First-principles data

1. Te migration in bulk fcc Ag: RPBE (remark: the same calculation in r2SCAN missed its lab check) Em(Te_Ag–V_Ag) 0.57 eV